In₅AlAs₃Sb₃ (Pm, #6), neutral In vacancy (site 2 of 5), 24-atom simulation cell, with respect to the elemental phases by DFT-r2SCAN (remark: doubtful) => defect formation energy 3.00 eV
Nb-Rh-Au compound Nb₂RhAu₂ (Immm, #71), neutral Nb antisite on the Rh site, 35-atom simulation cell, with respect to the elemental phases by DFT-PBEsol => defect formation energy 1.90 eV
NbMo3S2Se6 (P3m1), neutral Mo interstitial, 36-atom cell, from the pure elements by DFT-HSE06 (remark: doubtful: it includes the strain energy of another functional's geometry) => defect formation energy 1.28 eV
Ta-Ni-Al compound Ta₂Ni₉Al (P4/mmm, #123), neutral Al antisite on the Ni site (site 4 of 4), 48-atom simulation cell, with respect to the elemental phases by DFT-r2SCAN => defect formation energy 0.88 eV
lanthanum hafnium zirconium oxide La₂HfZrO₇ (Imma, #74), neutral La vacancy (site 2 of 2), 44-atom simulation cell, with respect to the elemental phases by r²SCAN+D3(BJ)-ATM (remark: doubtful: it includes the strain energy of another functional's geometry) => defect formation energy 14.75 eV
Pd-Sn compound Pd₄Sn (Fdd2, #43), neutral Pd antisite on the Sn site, supercell of 30 atoms, under palladium-rich conditions by DFT-PBEsol => defect formation energy 0.15 eV
Zr₄SnC₂Se (P-6m2, #187), neutral Se antisite on the C site, 32-atom simulation cell, with respect to the elemental phases by SevenNet-0 (machine-learned potential) => defect formation energy 0.17 eV
ZrNbSi₂As₂ (P4mm, #99), neutral Nb vacancy, 24-atom simulation cell, with respect to the elemental phases by DFT-HSE06 (remark: doubtful: it includes the strain energy of another functional's geometry) => defect formation energy 4.51 eV
Pt-In compound Pt₁₁In₅ (P2/m, #10), neutral Pt vacancy (site 3 of 7), supercell of 32 atoms, under platinum-rich conditions by r²SCAN+SOC (remark: doubtful: it includes the strain energy of another functional's geometry) => defect formation energy 1.01 eV
strontium palladium gallium silicide SrPd₂GaSi (P4/nmm, #129), neutral Pd vacancy (4-fold site), 40-atom simulation cell, with respect to the elemental phases by r²SCAN+SOC (remark: doubtful: it includes the strain energy of another functional's geometry) => defect formation energy 2.04 eV
Ga3AlPAs3 (Pc), neutral As vacancy (next to 2 Al and 2 Ga), 32-atom cell, from the pure elements by TM (remark: doubtful: it includes the strain energy of another functional's geometry) => defect formation energy 2.58 eV
Ba-Pd-Ga compound BaPd₃Ga₄ (P4/mmm, #123), neutral Ga vacancy, 32-atom simulation cell, with respect to the elemental phases by DFT-r2SCAN => defect formation energy 1.43 eV
Ti₃Nb₃Ge₂Si (P31m, #157), neutral Ti vacancy, 27-atom simulation cell, with respect to the elemental phases by DFT-HSE06 (remark: doubtful: it includes the strain energy of another functional's geometry) => defect formation energy 1.80 eV
lanthanum yttrium arsenide LaY₅As₆ (C2/m, #12), neutral Y vacancy (site 2 of 3), 36-atom simulation cell, with respect to the elemental phases by DFT-PBEsol => defect formation energy 6.58 eV
TlCdAsBr₆ (P312, #149), neutral O in an interstitial position, 27-atom simulation cell, with respect to the elemental phases by MACE-MPA-0+D3(BJ) (machine-learned potential) => defect formation energy -0.10 eV
V3Ru (Fm-3m), neutral V vacancy (next to 4 Ru and 4 V), 32-atom cell, Ru-rich by DFT-HSE06 (remark: doubtful: it includes the strain energy of another functional's geometry) => defect formation energy 3.26 eV
ZrNbAl4 (F-43m), neutral Al vacancy, 24-atom cell, from the pure elements by DFT-HSE06 (remark: doubtful: it includes the strain energy of another functional's geometry) => defect formation energy 0.69 eV
HfZr2N3 (P-6m2), neutral Zr-on-Hf antisite, 48-atom cell, from the pure elements by DFT-HSE06 (remark: doubtful: it includes the strain energy of another functional's geometry) => defect formation energy -0.13 eV
ordered In₀.₇₅Al₀.₂₅As (P-4m2, #115), neutral In antisite on the As site (next to 2 Al and 2 In), 32-atom simulation cell, with respect to the elemental phases by DFT-PBEsol (remark: doubtful) => defect formation energy 2.32 eV
BaCaMnTe3 (Cmcm), neutral Mn-on-Te antisite (6-fold site), 36-atom cell, from the pure elements by r²SCAN+rVV10 (remark: not the ground state) => defect formation energy 5.75 eV
Pb5SnSe6 (P-3m1), neutral Se vacancy (site 2 of 3), 36-atom cell, from the pure elements by DFT-PBEsol => defect formation energy 2.04 eV
Fe-Ir compound FeIr₂ (P2₁/m, #11), neutral H in an interstitial position, supercell of 24 atoms, under iridium-rich conditions by DFT-r2SCAN (remark: doubtful: it includes the strain energy of another functional's geometry) => defect formation energy 0.85 eV
cesium calcium manganese fluoride Cs₂CaMnF₆ (Fm-3m, #225), neutral Cs vacancy, 30-atom simulation cell, with respect to the elemental phases by DFT (LDA) (remark: doubtful: it includes the strain energy of another functional's geometry) => defect formation energy 4.00 eV
Sn₂Ge₂STe₃ (R3m, #160), neutral Sn vacancy (3-fold site), 32-atom simulation cell, with respect to the elemental phases by SevenNet-l3i5 (machine-learned potential) => defect formation energy 0.63 eV
Ru-Co-Pt-Al compound Ru₂CoPtAl₄ (Cmmm, #65), neutral Pt antisite on the Ru site, 32-atom simulation cell, with respect to the elemental phases by DFT-r2SCAN => defect formation energy -1.12 eV
magnesium cadmium telluride MgCd₅Te₆ (R3, #146), neutral Cd vacancy (site 3 of 3), 24-atom simulation cell, with respect to the elemental phases by DFT (LDA) (remark: doubtful: it includes the strain energy of another functional's geometry) => defect formation energy 2.88 eV
RuCoPbO6 (P312), neutral O vacancy, 27-atom cell, from the pure elements by DFT-r2SCAN (remark: doubtful) => defect formation energy 2.02 eV
magnesium tin zinc oxide Mg₂Sn₃ZnO₆ (Pm, #6), neutral Mg vacancy (site 1 of 2), 24-atom simulation cell, with respect to the elemental phases by HSE06+D3(BJ) (remark: doubtful: it includes the strain energy of another functional's geometry) => defect formation energy 6.50 eV
YAlGe₂O₇ (C2, #5), neutral Ge vacancy, 33-atom simulation cell, with respect to the elemental phases by MACE-MPA-0 (machine-learned potential) => defect formation energy 10.26 eV
magnesium cadmium zinc selenide Mg₃Cd₃Zn₂Se₈ (P-4, #81), neutral Mg vacancy (site 2 of 2), 32-atom simulation cell, with respect to the elemental phases by PET-OMat-S (machine-learned potential) => defect formation energy 4.44 eV
potassium sodium gold selenide KNaAu₂Se₂ (Amm2, #38), neutral native Na interstitial, 24-atom simulation cell, with respect to the elemental phases by DFT-HSE06 (remark: doubtful: it includes the strain energy of another functional's geometry) => defect formation energy 1.10 eV
Ca2MnNi4As3 (P-4m2), neutral H interstitial, 30-atom cell, from the pure elements by r²SCAN+rVV10 (remark: not the ground state; doubtful: it includes the strain energy of another functional's geometry) => defect formation energy -0.36 eV